Calculated properties

Q: What does a mean-field microkinetic model on RPBE//rev-vdW-DF2 (worse than guessing on published processes) give for thermal ALD of MoSi2 on Mo/Si-terminated tetragonal MoSi2(110) from Mo(C6H6)2, then Si2H6 (doses: 10 Pa for 2 s then 100 Pa for 10 s, with 5 s purges) (remark: this model missed its lab check; the model has no sink for the precursor's carbon, so any that stays limits growth; no growth of MoSi2; that may be false, as this functional puts deposition too far uphill)?
A: The net growth per cycle (GPC) of Mo at 400 °C is 0.00 atoms/nm² and the net growth per cycle (GPC) of Si at 400 °C is 0.00 atoms/nm².

Task: estimate the result of a mean-field microkinetic model on optB88-vdW//rev-vdW-DF2 (worse than guessing on published processes) for thermal ABC-type ALD of Mo5Si3 (A = Mo(CO)6, B = SiCl4, C = H2) on Si-terminated Mo5Si3(110) (doses: 10 Pa for 2 s then 100 Pa for 10 s then 100 Pa for 10 s, with 5 s purges) (remark: this model missed its lab check; growth from the precursor alone may be false; the model has no sink for the precursor's carbon, so any that stays limits growth; no growth of Mo5Si3, with solid SiO2 favoured; that may be false, as this functional puts deposition too far uphill).
Answer: net growth per cycle (GPC) of Mo at 100 °C 0.00 atoms/nm² and net growth per cycle (GPC) of Si at 100 °C 0.00 atoms/nm²